Calculated properties

Sn3Si2C3 (Fmm2) by r2SCAN (remark: doubtful: it relaxed to a cell whose proportions differ from the given one's by over 8%) -> average DOS within approximately ±0.2 eV of the Fermi level 0.510 states/eV per atom